Simulation summary

Task: estimate the HSE06 (partly with r2SCAN force constants) + T-matrix and Boltzmann transport result for Zr on Zn's site in ZnInGaO4 [R3m] (ordered model, charge +2, no free-carrier scattering, 1e20 defects/cm³, averaged over directions) (remark: the same calculation in r2SCAN missed its lab check on dopants that give free carriers; the defect's scattering is probably a little low; the real, disordered material conducts heat much less well; probably a little high, from the phonon mesh).
Answer: decrease in the lattice contribution to the thermal conductivity at room temperature 12 % and thermal resistivity increment ΔW (300 K) 5.4 m K/kW

Q: What does PBEsol (partly with r2SCAN force constants) + T-matrix and Boltzmann transport give for a Li-on-Si substitution in 4H-silicon carbide [#186] (4H phase, k-type Si position, uncharged, 3 unpaired e⁻, defect conc. 1E20/cm3, directional avg.) (remark: the same calculation in r2SCAN missed its lab check; leaves out scattering by the defect's spin or reorientation; the change in the bonds probably reaches beyond the atoms calculated; from a small supercell, whose images affect the defect strongly)?
A: The decrease in the lattice contribution to the thermal conductivity at room temperature is 58 % and the thermal resistivity increment ΔW (300 K) is 3.3 m K/kW.

Q: What does r2SCAN + T-matrix and Boltzmann transport give for a H-on-O substitution in alpha-aluminum oxide [#167] (charge state -1, off-site H (interstitial–vacancy-like), free-carrier scattering neglected, defect concentration 1×10²⁰ cm⁻³, directionally averaged) (remark: this method missed its lab check on dopants that give free carriers; the defect's scattering is probably a little low)?
A: The decrease in the lattice contribution to the thermal conductivity at room temperature is 24 % and the thermal resistivity increment ΔW (300 K) is 8.1 m K/kW.

Q: What does HSE06 (partly with r2SCAN force constants) + T-matrix and Boltzmann transport give for a C-on-P substitution in zinc-blende indium phosphide [#216] (q = -1, n_def = 1 × 10²⁰ cm⁻³, no scattering by free carriers) (remark: the same calculation in r2SCAN missed its lab check on dopants that give free carriers; the defect's scattering is probably a little low)?
A: The decrease in the lattice contribution to the thermal conductivity at room temperature is 36 % and the thermal resistivity increment ΔW (300 K) is 7.8 m K/kW.

Q: What does r2SCAN + T-matrix and Boltzmann transport give for a H-on-As substitution in zinc-blende gallium arsenide (q = +2, H relaxed off-site, no electron–phonon scattering, defect density 1e20 cm⁻³) (remark: this method missed its lab check on dopants that give free carriers; the defect's scattering is probably a little low; rough, as an atom is too loosely held to be harmonic)?
A: The decrease in the lattice contribution to the thermal conductivity at room temperature is 67 % and the thermal resistivity increment ΔW (300 K) is 48 m K/kW.

Q: What does r2SCAN + T-matrix and Boltzmann transport give for Ba at a substitutional site in diamond (carbon) (charge q = 0, n_def = 1×10²⁰ cm⁻³) (remark: this method missed its lab check)?
A: The decrease in the lattice contribution to the thermal conductivity at room temperature is 85 % and the thermal resistivity increment ΔW (300 K) is 2.3 m K/kW.